{"formula": "RbNaAgH3", "sg": "P2_1/m", "xc": "r²SCAN", "hole effective mass along the b axis [m0]": 0.55, "hole effective mass at 5° from [101] [m0]": 3.9, "hole effective mass at 5° from [10−1] [m0]": 7.4}
{"formula": "K2HgSnS4", "sg": "C2", "xc": "r2SCAN+rVV10", "mh at 14° to [100] [m0]": 1.1, "hole effective mass along the b axis [m0]": 1.8, "mh at 14° to the (001) plane normal [m0]": 2.5}